asymmetric 46.4° grain boundary (12 -11 5)/(16 -3 -5) (Σ29) in bcc Mo by PBEsol (remark: not checked against measurements) -> grain boundary energy 2.13 J/m²
the asymmetric 38.8° grain boundary (-8 -11 10)/(16 -5 -2) (Σ95) in fcc Ir by PBEsol (remark: not checked against measurements) -> grain boundary energy 2.1 J/m²
the Σ55 (756)[11-2] symmetric tilt grain boundary in fcc Al by PBEsol (remark: the same calculation in r2SCAN missed its lab check) -> grain boundary energy 0.466 J/m²
the asymmetric 50.1° grain boundary (2 -3 0)/(-2 8 -7) (Σ39) in bcc W by PBEsol (remark: not checked against measurements) -> grain boundary energy 2.71 J/m²
Σ3 (331)/(5 5 11)[1-10] asymmetric tilt grain boundary in fcc Cu by PBEsol (remark: the same calculation in r2SCAN missed its lab check) -> grain boundary energy 0.348 J/m²
Σ3 (552)/(112)[1-10] asymmetric tilt grain boundary in fcc Rh by RPBE (remark: the same calculation in r2SCAN missed its lab check) -> grain boundary energy 0.549 J/m²
(22-41)/(22-41) symmetric tilt interface with common [1-100] axis between two grains of hcp Ru by PBEsol (remark: the same calculation in r2SCAN missed its lab check) -> grain boundary energy 1.996 J/m²